DFT results

r2SCAN+D4 run on GdBi (space group Fm-3m), +1.6% biaxial strain in the (111) plane, other dimensions held finished: largest local magnetic moment (spin contribution) = 6.795 Bohr magnetons, strain energy = 5.781 meV atom⁻¹, mean biaxial stress (tension positive) = 1.922 GPa
DFT (LDA) run on CdMnS₂ (space group Cm, No. 8) finished: largest local magnetic moment (spin contribution) = 4.469 Bohr magnetons
DFT-PBE run on SrMn₄As₆ (space group P1̄, No. 2) finished: largest local magnetic moment (spin contribution) = 2.850 Bohr magnetons
r2SCAN+D3(BJ) run on VHfZrNbO₈ (space group I4̄, No. 82), at 6 GPa finished: largest local magnetic moment (spin contribution) = 1.486 Bohr magnetons